First-principles data

KYPd2P2 (P63/mmc); r2SCAN meta-GGA; net magnetic moment: 0.00 μB/atom
hexagonal CsNb₉S₁₈ (P6̄m2, #187); DFT (PBEsol); net magnetic moment: 0.00 μB/atom
orthorhombic KPtSi (Pnma, #62); DFT (PBEsol); net magnetic moment: 0.00 μB/atom
trigonal AlNH₂ (P3m1, #156); r²SCAN+rVV10; net magnetic moment: 0.00 μB/atom
rhombohedral Cu₃ZnS₈ (R3̄, #148); r2SCAN meta-GGA; net magnetic moment: 0.00 μB/atom
monoclinic NbSe₃ (P2₁/m, #11); optB86b-vdW; net magnetic moment: 0.00 μB/atom
triclinic CaSn₂F₆ (P1̄, #2); r²SCAN+rVV10; net magnetic moment: 0.00 μB/atom
graphite (C) (P6₃/mmc, #194); r²SCAN+rVV10; net magnetic moment: 0.00 μB/atom
triclinic ICl₃ (P1̄, #2); rev-vdW-DF2; net magnetic moment: 0.00 μB/atom
tetragonal BaAg₂GaAs (I4mm, #107); r²SCAN+rVV10; net magnetic moment: 0.00 μB/atom
ErSc3O6 (Ia-3); r2SCAN meta-GGA (remark: 4f moments left out); net magnetic moment: 0.00 μB/atom
trigonal Hg₃IrF₆ (P3̄1m, #162); optB86b-vdW (remark: the magnetic order is undecided); net magnetic moment: 0.17 μB/atom
cubic Mg₂RhPd (Fm3̄m, #225); DFT (PBEsol); net magnetic moment: 0.00 μB/atom
trigonal NaLi₂S (P3̄m1, #164); r2SCAN meta-GGA; net magnetic moment: 0.00 μB/atom
trigonal SbI₃; rev-vdW-DF2; net magnetic moment: 0.00 μB/atom
rhombohedral K₂RhInH₆ (R3̄m, #166); HSE06 hybrid DFT; net magnetic moment: 0.00 μB/atom
rhombohedral Cs₃BaF₅ (R3m, #160); r2SCAN meta-GGA; net magnetic moment: 0.00 μB/atom
triclinic Rb₂NbO₃(OH) (P1, #1); r2SCAN meta-GGA; net magnetic moment: 0.00 μB/atom
trigonal Bi₂Te (P3̄m1, #164); r²SCAN+rVV10; net magnetic moment: 0.00 μB/atom
KNO3 (P63mc); r2SCAN meta-GGA; net magnetic moment: 0.00 μB/atom
GaSn2Br5 (P-1); r²SCAN+rVV10; net magnetic moment: 0.00 μB/atom
hexagonal ZrRuAs; r²SCAN+rVV10; net magnetic moment: 0.00 μB/atom
palmierite-type Sr₃(PO₄)₂; r2SCAN meta-GGA; net magnetic moment: 0.00 μB/atom
hexagonal In₂TeSe (P6̄m2, #187); r²SCAN+rVV10; net magnetic moment: 0.00 μB/atom
hexagonal Cs₆PtTe₂ (P6̄2m, #189); r²SCAN+rVV10; net magnetic moment: 0.00 μB/atom
tetragonal LaBe₂Si₂ (I4/mmm, #139); r2SCAN meta-GGA; net magnetic moment: 0.00 μB/atom
Cs2NaYCl6 (Fm-3m); r²SCAN+rVV10; net magnetic moment: 0.00 μB/atom
monoclinic AgSb₂S₃Br (P2₁/m, #11); r²SCAN+rVV10; net magnetic moment: 0.00 μB/atom
trigonal CaMnZnAs₂ (P3m1, #156); r2SCAN meta-GGA; net magnetic moment: 0.00 μB/atom
trigonal Sr₃Cu₂Zn₂Sb₄ (P3̄m1, #164); r2SCAN meta-GGA; net magnetic moment: 0.00 μB/atom
tetragonal Ba₃Ca₂Ge₃ (I4̄2m, #121); r2SCAN meta-GGA; net magnetic moment: 0.00 μB/atom
trigonal SrCdAsH (P3m1, #156); r2SCAN meta-GGA; net magnetic moment: 0.00 μB/atom